{"compound": "free pair of neutral boron and selenium atoms", "system": "lowest electronic state found, relative to the separated-atom limit", "method": "scalar-relativistic r2SCAN", "remark": "not checked against measurements", "interaction energy at a separation of 0.8 Å [eV]": 81.45, "interaction energy at a separation of 0.9 Å [eV]": 51.11, "interaction energy at a separation of 1 Å [eV]": 30.70, "interaction energy at a separation of 1.1 Å [eV]": 16.86, "interaction energy at a separation of 1.2 Å [eV]": 7.697, "interaction energy at a separation of 1.3 Å [eV]": 1.828}
{"compound": "free pair of neutral beryllium and selenium atoms", "system": "lowest electronic state found, relative to the separated-atom limit", "method": "scalar-relativistic Hartree-Fock", "remark": "not checked against measurements", "interaction energy at a separation of 0.1 Å [eV]": 9499.0, "interaction energy at a separation of 0.125 Å [eV]": 6588.2, "interaction energy at a separation of 0.15 Å [eV]": 4764.9, "interaction energy at a separation of 0.2 Å [eV]": 2713.2, "interaction energy at a separation of 0.25 Å [eV]": 1695.1, "interaction energy at a separation of 0.3 Å [eV]": 1143.8}
{"compound": "free pair of neutral argon and tantalum atoms", "system": "lowest electronic state found, relative to the separated-atom limit", "method": "scalar-relativistic ωB97M-V", "remark": "not checked against measurements", "interaction energy at a separation of 0.3 Å [eV]": 7626.7, "interaction energy at a separation of 0.35 Å [eV]": 5092.4, "interaction energy at a separation of 0.4 Å [eV]": 3517.4, "interaction energy at a separation of 0.45 Å [eV]": 2470.4, "interaction energy at a separation of 0.5 Å [eV]": 1768.3, "interaction energy at a separation of 0.6 Å [eV]": 971.9}
{"compound": "free pair of neutral calcium and rhenium atoms", "system": "lowest electronic state found, relative to the separated-atom limit", "method": "scalar-relativistic ωB97M-V", "remark": "not checked against measurements; lacks spin-orbit coupling, which matters here", "interaction energy at a separation of 1.6 Å [eV]": 9.367, "interaction energy at a separation of 1.8 Å [eV]": 3.915, "interaction energy at a separation of 2 Å [eV]": 1.830, "interaction energy at a separation of 2.2 Å [eV]": 1.040, "interaction energy at a separation of 2.4 Å [eV]": 0.805}